low-density a-InGaZnO₄ model with ρ = 5.24 g·cm⁻³, Ga atom (bonded to 4 O at 1.82 to 1.86 Å), quenched structure 7, no defects
functional: LAK on r²SCAN geometries
remark: such values missed their lab check; a learned potential made the glass
NQCC C_Q for Ga-71: -13.7 MHz